First-principles data

Within optB88-vdW//rev-vdW-DF2, the loss of one H atom from adsorbed (CH3)3CNH2 to the Mo(110) surface, leaving CH3C(CH2)(CH3)NH2* and H*, at a chlorine precoverage of 8.0 atoms per nm² (surface cell area 1.12 nm²) (remark: the same calculation in rev-vdW-DF2 missed its lab check on clean surfaces' barriers; the barrier may be too high, as the path starts above the reactants' lowest state) is found to have an E_TS − E(gas-phase reactant) of 1.01 eV and a change in transition-state energy from the clean surface, with both energies relative to the gas of 1.70 eV.
Within RPBE//rev-vdW-DF2, HCOOH* → CHOH* + O* on Ru(0001) already carrying 2.0 × 10¹⁴ CH2CHCHCH2/cm² (surface cell area 1.02 nm²) (remark: any barrier to entering the layer is left out) is found to have an E_TS − E(gas-phase reactant) of 0.95 eV.
CH3CH2OH* → CH3CH2O* + H* on Ir(111) already carrying 2.9 × 10¹⁴ CH2CHCH2/cm² (surface cell area 1.03 nm²) was studied in r²SCAN+rVV10//rev-vdW-DF2 (remark: the same calculation in rev-vdW-DF2 missed its lab check on clean surfaces' barriers; any barrier to entering the layer is left out), where its E_TS − E(gas-phase reactant) equals -0.04 eV.
the reaction Si2H6* → 2 SiH3* on Rh(111) precovered with 2.5 Me-amd per nm² (1.57 nm² cell, Me-amd: N,N'-dimethylacetamidinate) was studied in r²SCAN+rVV10//rev-vdW-DF2 (remark: the same calculation in rev-vdW-DF2 missed its lab check on clean surfaces' barriers; the path may rise further; only an estimate, as no saddle converged; the slab's lower magnetic state isn't used; further bonds break past the saddle), where its E_TS − E(gas-phase reactant) equals -0.27 eV.